DFT results

β-Ga2O3 (C2/m), Hf on Ga's site next to Li on Ga's site, charge 0, spin 1/2, on the Ga site with 6 O at a mean 2.00 Å and the Ga site with 6 O at a mean 2.00 Å, about C1 symmetry, nucleus: O with 3 Ga at 1.84 to 1.96 Å, 2.99 Å from the atom with the most spin
functional: HSE06 hybrid DFT
net p-electron spin within the atom's projector augmented-wave sphere: 0.023 electrons

clean m-HfO₂(1̄11), C atom (in C4H9O; bonded to 3 H and C; one of 3 alike) of reacted tBuOH (split into C4H9O (on Hf) and H (on O)), coverage 0.76 × 10¹⁴ cm⁻²
functional: HSE06 ΔSCF on r²SCAN+rVV10 geometries
remark: its lab check passed, but had no case like this; other products may be lower
C 1s BE (vs. E_vac of the adsorbate-free surface, one-point calibration to experiment): 289.95 eV

adsorbed SiH₂CH₃ on tetragonal MoSi₂(112) (Si termination, 12.1 O/nm² preadsorbed), surface cell area 1.24 nm²
functional: rev-vdW-DF2
remark: the surface itself rearranges; the layer has a lower arrangement that the search missed; may include a further rebuilding of the surface
minimum Si(ads)-Si(surf) bond distance: 2.38 angstrom
adsorbate C–H bond length: 1.10 angstrom
adsorbate C–Si bond length: 1.88 angstrom
adsorbate Si–H bond length: 1.50 angstrom

N* on Si-terminated IrSi(011), axes b < a < c, the most weakly bound atom of an adsorbed layer of 5.1 N atoms/nm² (4 per cell), with the others left on the surface, most stable site
functional: rev-vdW-DF2
remark: the layer reconstructs the surface, and other reconstructions may be lower; metastable, as a structure with two adatoms bonded lies lower
z(N) − z(top atoms of clean surface): 0.76 angstrom
nearest N–Si separation: 1.75 angstrom
nearest N–Ir separation: 2.07 angstrom
nearest-neighbor N–N distance between this atom and the rest of the layer: 4.00 angstrom
AIM atomic charge q_N: -1.26 e

aqueous cleavage of the Si-P bond of SiH2(OH)-PH2 (a cluster model of phosphorus-doped silicon) by water (helped by H3PO4), microsolvated by 3 extra waters, 1 mol/L etchant, associative route
functional: B3LYP-D4/C-PCM
remark: this method missed its lab check
free-energy increase ΔG at 25 °C between the two states identified by ωB97M-V as setting the barrier: 55.2 kJ mol⁻¹

amorphous In2O3, O atom (bonded to 4 In; 3.93 Å from the defect) at interstitial H (charge -1; as H on metal; nearest metals In at 1.9 Å, In at 2.0 Å, In at 2.8 Å, In at 3.0 Å and In at 3.3 Å)
functional: HSE06 on r²SCAN geometries
remark: such values missed their lab check; a learned potential made the glass; usually not the lowest form at this charge
¹⁷O quadrupolar coupling constant C_Q: -1.98 MHz

alpha-germanium, tellurium substitutional (TeGe), BTE-RTA at 300 K, neutral defect density of 1e20 cm^-3
functional: PBEsol (partly with r²SCAN force constants) + T-matrix and Boltzmann transport
remark: the same calculation in r2SCAN missed its lab check; from a small supercell, whose images affect the defect strongly; the host's gap nearly or wholly closes in this functional; the force constants are rough
frequency up to which the spectral thermal conductivity integrates to 50% of κ_lat: 0.99 THz
phonon mean free path at 50% cumulative thermal conductivity: 690 nm

a 5-atom In cluster on bare β-Mo2N(001), lowest flat-lying form
functional: DFT (PBEsol)
d_min(In-In) in the cluster: 3.07 angstrom
d_min to surface N: 2.50 angstrom
overall charge state of the cluster from Bader charge analysis: 0.06 e
net Hirshfeld spin moment of the cluster: 0.0 μ_B
E_adh (vs. isolated cluster at its as-adsorbed geometry, positive if bound): 10.22 eV

gaseous Co(EtCp)(HCOO)
functional: ωB97M-V//ωB97X-D3(BJ)
remark: a ground state's spin is unsure
relative energy of the doublet state with respect to the quartet: 33.1 kJ mol⁻¹

reaction Ir(cod)(Cp)* + O* → Ir(Cp)* + cyclo[CH(O)CH2CH2CHCHCH2CH2CH]* on Ir(211), cod: 1,5-cyclooctadiene
functional: rev-vdW-DF2
remark: this method missed its lab check; an adsorbate's ring lies on the surface, and has nearly left its metal; the saddle is only one stage's, and another may be higher; the barrier may be far too high, as the path may not begin at the reactant's lowest pose; DFT didn't follow the whole path
reaction barrier referenced to the separately adsorbed reactants: 3.38 eV

clean Si(111)-2×2, adatom reconstruction, reaction Si3H8(g) → SiH(SiH3)2* + H* (dissociative adsorption; SiH(SiH3)2 goes to the Si adatom and H to the Si rest atom) at an adatom and the nearest rest atom (bare Si and bare Si), 1.54 nm² supercell
functional: RPBE//r²SCAN+rVV10
remark: not checked against measurements
pre-reaction adsorption energy (negative = energetically favorable): 0.23 eV
reaction energy ΔEr with respect to the isolated reactants: -1.41 eV

zinc-blende aluminium phosphide (F4̄3m), gold atom occupying an aluminum lattice site (AuAl)
functional: DD-RSH-CAM
photoluminescence linewidth at 300 K for recombination of a conduction-band electron with the defect in charge state 0: 0.28 eV

wurtzite AlN (P63mc), Sr on Al's site, charge -1
functional: PBEsol (partly with r²SCAN force constants) + T-matrix
remark: not checked against measurements; the defect's scattering is probably a little low; a charged defect's resonance can depend on the cell's size
lowest resonance frequency of phonon scattering from scattering phase shifts, sharp and broad resonances alike: 3.1 THz

carbon (C) (Fd3̄m), aluminum–nitrogen defect pair (AlC–NC), charge -1, spin 1/2, about Cs symmetry, nucleus: N with 2 C at 1.41 Å and 1 Al at 1.71 Å, part of the defect, 1.99 Å from the atom with the most spin
functional: HSE06 hybrid DFT
a_iso(¹⁴N): 114 MHz
¹⁴N dipolar HFCC A_dip (A∥ = A_iso + 2A_dip): 11.4 MHz
e²Qq/h (¹⁴N): 4.55 MHz
asymmetry of the EFG tensor: 0.84
spin-up minus spin-down electron count in the atom's Voronoi cell: 0.210 electrons
atomic s spin population ρs (PAW sphere): 0.037 electrons

Si on Hf's site near the interface of amorphous HfO2 on amorphous In3GaZn2O8, 2.5 Å into the amorphous HfO2 from interface 1, at a site bonded to 8 O
functional: TASK
remark: one site in one model; one charge is only metastable; the glass itself may hold the carrier; involves a charge at which the stack's own anions bond to each other; the same calculation in HSE06 missed its lab check
defect level (+2/+1) above EV of a-In₃GaZn₂O₈: -0.07 eV

ZnF₂(110) facet, reaction Zn(DME)* + 2 F* → Zn vacancy + ZnF2(DME)(g) (DME = 1,2-dimethoxyethane) at a top Zn atom (originally bonded to 5 F), 1.65 nm² surface cell
functional: rev-vdW-DF2//r²SCAN+rVV10
remark: not checked against measurements
energy cost of releasing the etch product from the surface into the gas phase: 3.85 eV

SiC (4H polytype, (0001̄) surface, each top C singly H-terminated), etch step (*Si)3CH + NF2(g) → (*Si)3C• + NHF2(g) (NF2• taking H), 0.98 nm² surface cell
functional: transition-state theory on HSE06-D3(BJ)//r²SCAN+rVV10
remark: this method missed its lab check on barriers; on the hexagonally stacked one of this polytype's two terraces; semilocal DFT tends to lower or remove radicals' barriers; the products lie above the transition state
log10 of the forward rate per vacant site (s⁻¹) from the gas at a reactant partial pressure of 1 Torr and 25 °C: -9.9
log10 of the forward rate per vacant site (s⁻¹) from the gas at a reactant partial pressure of 1 Torr and 250 °C: -4.5
log10 of the forward rate per vacant site (s⁻¹) from the gas at a reactant partial pressure of 1 Torr and 600 °C: -1.5

amorphous Ga-Zn oxide (Ga:Zn = 1:1), O atom (bonded to 2 Ga and 1 Zn; 3.04 Å from the defect) at an O vacancy holding one H (charge -1; as H on metal; the missing O was bonded to 2 Ga and 1 Zn; nearest metals Ga at 1.2 Å, Ga at 1.8 Å, Zn at 2.1 Å, Ga at 3.4 Å and Ga at 3.7 Å)
functional: r2SCAN meta-GGA
remark: such values missed their lab check; a learned potential made the glass; metals trap two of the electrons
¹⁷O quadrupolar coupling constant C_Q: 6.41 MHz
asymmetry ηQ of the quadrupole coupling tensor: 0.31

loss of one H atom from adsorbed N₂H₄ to the Rh(211) surface, leaving NH₂NH* and H*, at a chlorine precoverage of 5.6 atoms per nm², surface cell area 1.07 nm²
functional: rev-vdW-DF2
remark: this method missed its lab check on clean surfaces' barriers; the layer rearranges into a higher form than its reference, and a lower one may exist
Ea from the adsorbed reactant: 1.06 eV
Ea,rev (from separately adsorbed products): 0.84 eV
transition-state destabilisation relative to the clean surface, both energies referenced to the gas (positive = less stable): 0.26 eV

dissociation of an isolated WCl₅(NiPr₂) molecule into WCl₄(NiPr₂) and Cl⁻ upon capture of a free electron
functional: r²SCAN-D4//ωB97X-D3(BJ)
remark: not checked against measurements
thermodynamic threshold energy at 0 K: -1.36 eV

amorphous SiO₂ surface with 4.1 OH groups per nm², band of the C-C stretch of CH bonded to two C (mixed with the bend of CH bonded to two C; the 3rd highest in wavenumber of 4 such; one mode per cell) at the reacting site after the step O-H* + SiPh(OMe)3 → O-SiPh(OMe)2* + MeOH, cell area 1.5 nm²
functional: r²SCAN+rVV10
remark: not checked against measurements; one small patch, and a learned potential made the glass; the product may have lower forms
per-cell infrared absorption intensity for light polarized normal to the surface: 0.0 km/mol

elementary step NiCl₂(ads) → NiCl(ads) + Cl(ads) on CH₃-precovered (7.6 nm⁻²) δ-Ni₂Si(100) with Ni termination, indexed in the b < a < c setting, surface cell area 1.05 nm²
functional: harmonic transition-state theory on r²SCAN+rVV10//rev-vdW-DF2
remark: the same calculation in rev-vdW-DF2 missed its lab check on clean surfaces' barriers; the saddle has no imaginary mode on a rigid slab; the layer rearranges into a higher form than its reference, and a lower one may exist; the search may have missed a lower arrangement of the layer
log10 kf(200 °C) in s⁻¹: 9.7
log10 kf(300 °C) in s⁻¹: 10.2
log10 kf(400 °C) in s⁻¹: 10.5
log10 of the reactive uptake coefficient at 300 °C, excluding site blocking by the layer: 0.0

clean InAs(001)-(2×4)β2, reaction H2O(g) → OH* + H* (dissociative adsorption; OH goes to the In atom and H to the As atom) at a threefold atom at the trench's edge and the dimer atom that it bears (bare In and bare As), 2.96 nm² surface cell
functional: r²SCAN+rVV10
ZPE contribution to the surface reaction barrier Ea, referenced to the adsorbed reactant: -0.17 eV
ΔE_ZPE of the TS with respect to the separated reactants: -0.09 eV
ΔZPE_ads before reaction: 0.08 eV
zero-point correction to ΔE_rxn, from the separated reactants to the product: -0.03 eV

HfO₂/SiO₂ gate stack on Si(001), Si atom (bonded to 4 O at 1.61 to 1.62 Å; 2.6 Å from the defect's centre; 2.7 Å into the amorphous SiO2 from the Si/SiO2 interface at the channel's lower face) at an O vacancy (charge 0; 2.5 Å into the amorphous SiO2 from the Si/SiO2 interface at the channel's lower face) in a stack
functional: PBEsol ΔSCF on HSE06 geometries
remark: atoms' shifts narrowly missed their lab check; one small model of the interface; atoms move off their sites; the frozen core made Si's shifts 12% too large in test molecules
ΔBE (Si 2p, same atom, with defect minus without): -0.36 eV
Si 2p ΔBE, initial-state part (with defect minus without, same atom): -0.43 eV
contribution of final-state screening to the silicon 2p XPS shift compared with the same atom without the defect: 0.07 eV